First-principles data

compound  system  method  mean qB(Al) [e]  mean qB(Si) [e]  mean qB(N) [e]
layered hexagonal (held flat) AlN with Si on 6.25% of the cation sites and compensating vacancies on 2.08% of the cation sites  clamped to the wurtzite phase's (0001) plane at -2% biaxial strain, one quasi-random Al44Si3N48 cell  r2SCAN+rVV10  2.52  3.21  -2.52